First-principles data

We ran PBEsol at r2SCAN's lattice on a vacancy–P defect pair (Va_Zr–P_Si) in tetragonal ZrSiO4 in I41/amd, No. 141 (charge state -3, C_2v symmetry) and found that its average P–O bond length over 2 bonds to the defect P is 1.509 angstrom.